Calculated properties

HSE06 hybrid DFT run on SnCdAu2S3Se [Cm], constrained to the Ag2CdSnS3Se lattice finished: lowest optical-branch frequency at the BZ center (negative for an imaginary mode) = 12.06 cm^-1